[r2SCAN meta-GGA] Y4Zn3Ga (space group R-3m): density of states N(E) averaged over approximately EF ± 0.4 eV = 0.704 states/eV per atom
[BEEF-vdW] VFe4Al3 (space group P4/mmm), neutral Fe vacancy (8-fold site), 32-atom cell: density of states N(E) averaged over approximately EF ± 0.4 eV = 0.768 states/eV per atom, spin polarisation in the vicinity of the Fermi level = -39.89 %, largest local spin magnetic moment μ_spin = 1.233 μ_B
[DFT (PBEsol)] Au5Sn (space group R32), Y substituting for Au (next to 10 Au and 2 Sn), 1 in 20: density of states N(E) averaged over approximately EF ± 0.4 eV = 0.323 states/eV per atom
[r²SCAN+SOC] Hf3Cu6Ga5 (space group C2/m), neutral Ga vacancy (5-fold site), 28 atoms per supercell: density of states N(E) averaged over approximately EF ± 0.4 eV = 0.420 states/eV per atom
[HSE06+D3(BJ)] ZrTa2Pt2Se10 (space group P-3m1), neutral Pt vacancy, 45 atoms per supercell: density of states N(E) averaged over approximately EF ± 0.4 eV = 0.257 states/eV per atom
[r²SCAN+D3(BJ)] Zr5P2Se4 (space group C2/m), neutral Se vacancy (3-fold site), 33-atom cell: density of states N(E) averaged over approximately EF ± 0.4 eV = 0.375 states/eV per atom
[r2SCAN meta-GGA] NbW3 (space group P42/mmc), neutral W-on-Nb antisite, 32-atom cell: density of states N(E) averaged over approximately EF ± 0.4 eV = 0.593 states/eV per atom
[r2SCAN meta-GGA] Ba3ScFe2O9 (space group P-3m1), neutral Ba vacancy (site 2 of 2), 30 atoms per supercell: density of states N(E) averaged over approximately EF ± 0.4 eV = 0.214 states/eV per atom, net spin magnetic moment per cell = 12.08 μ_B, largest local spin magnetic moment μ_spin = 2.495 μ_B
[r2SCAN meta-GGA] La2Ir3Ga (space group R-3m), Pd-on-Ir substitution, 1/12 substitution: density of states N(E) averaged over approximately EF ± 0.4 eV = 0.509 states/eV per atom
[DFT-LDA] KHfTe2 (space group R3m): density of states N(E) averaged over approximately EF ± 0.4 eV = 0.493 states/eV per atom
[DFT (PBEsol)] FeIr3 (space group Pm-3m), Mn-on-Fe substitution, 1/8 substitution (remark: doubtful: the cells may be in different spin or electronic states, so their differences needn't come from the stated change): density of states N(E) averaged over approximately EF ± 0.4 eV = 1.148 states/eV per atom, spin polarisation in the vicinity of the Fermi level = 8.86 %, net spin magnetic moment per cell = 8.008 μ_B, largest local spin magnetic moment μ_spin = 2.493 μ_B
[r²SCAN+SOC] TaCuZn2 (space group P4mm): density of states N(E) averaged over approximately EF ± 0.4 eV = 0.382 states/eV per atom
[vdW-DF-cx] Ta2MnSe4 (space group P-1), W-on-Mn substitution, 1/4 substitution: density of states N(E) averaged over approximately EF ± 0.4 eV = 0.417 states/eV per atom, spin polarisation in the vicinity of the Fermi level = -0.85 %, net spin magnetic moment per cell = 3.396 μ_B, largest local spin magnetic moment μ_spin = 4.012 μ_B
[r²SCAN+rVV10] Sc2RuBi (space group P4/mmm), Hf-on-Sc substitution, 1/16 substitution: density of states N(E) averaged over approximately EF ± 0.4 eV = 0.388 states/eV per atom
[HISS] orthorhombic TiNiSi (space group Pnma): density of states N(E) averaged over approximately EF ± 0.4 eV = 0.196 states/eV per atom
[DFT (PBEsol)] CaCuP (space group P63/mmc), Ge-on-P substitution, dopant: Ge, 12.5% (remark: doubtful: the average over energy may be far from the value at the Fermi level itself, and can even change the other way): density of states N(E) averaged over approximately EF ± 0.4 eV = 0.153 states/eV per atom
[DFT (PBEsol)] Ag2Cu (space group P4/mmm), neutral Cu vacancy, 24 atoms per supercell: density of states N(E) averaged over approximately EF ± 0.4 eV = 0.288 states/eV per atom
[DFT (PBEsol)] NiPdGe2 (space group Pmn21): density of states N(E) averaged over approximately EF ± 0.4 eV = 0.308 states/eV per atom, mixing energy relative to NiGe and PdGe in the Pnma structure = 41.26 meV atom⁻¹
[r2SCAN meta-GGA] A15 Cr3Pt, Sn-on-Pt substitution, dopant: Sn, 25%: density of states N(E) averaged over approximately EF ± 0.4 eV = 1.092 states/eV per atom
[HISS] Mg4Ag4Zn7Ga (space group C2), distant pair: density of states N(E) averaged over approximately EF ± 0.4 eV = 0.240 states/eV per atom
[r²SCAN+rVV10] Y3NiGa3Si2 (space group P31m): density of states N(E) averaged over approximately EF ± 0.4 eV = 0.411 states/eV per atom
[WC] Pd5PtAl2 (space group I4/mmm): density of states N(E) averaged over approximately EF ± 0.4 eV = 0.716 states/eV per atom
[DFT (PBEsol)] MgSc3N (space group P1): density of states N(E) averaged over approximately EF ± 0.4 eV = 0.975 states/eV per atom
[r²SCAN+SOC] CaCu2P2 (space group I4/mmm), Cl substituting for P, 1 in 18: density of states N(E) averaged over approximately EF ± 0.4 eV = 0.262 states/eV per atom